We ran DD-PBE0 on HSE06 geometries on Zr on Hf's site next to interstitial O in HfO2 [Pca21] (charge +1, spin 1/2, about C1 symmetry, nucleus: O with 2 Hf at 2.06 to 2.10 Å and 1 Zr at 2.18 Å, 3.4 Å from the atom with the most spin) (remark: this charge is never the stable one; the electron may be partly the host's own) and found that its isotropic hyperfine interaction with the oxygen-17 nucleus is -4.10 MHz, its uniaxial hyperfine constant b of the oxygen-17 nucleus (A∥ = a + 2b) is -4.05 MHz, its ¹⁷O quadrupolar coupling constant C_Q is 1.74 MHz and its ∫(ρ↑ − ρ↓) dV over the atom's Voronoi cell is 0.022 electrons.